Formula, Case, Method, Shortest Zn-Zn internuclear distance in the cluster [Å], Shortest adsorbate–O(surface) distance [Å], net Bader charge of the cluster [e], Total Hirshfeld spin moment of the cluster [μ_B], "Adhesion energy of the cluster to the support, without cluster relaxation energy (positive = attractive) [eV]"
"Zn_n (n = 3) on O-precovered Mo(110) (½ ML O in threefold hollows, 2×1 periodicity)", most stable of the structures adsorbed flat, r2SCAN+rVV10, 2.56, 2.53, 0.37, 0.0, 4.00